Calculated properties

| compound | symmetry | case | functional | lattice constant a [Å] | lattice constant c [Å] | mean distance from the doped site to its 6 nearest neighbours [Å] | change in volume per atom [%] |
|---|---|---|---|---|---|---|---|
| Ge1 I2 | P6_3mc | Au(Ge), 1 of 8 replaced | r²SCAN+rVV10 | 4.206 | 13.84 | 2.984 | -0.394 |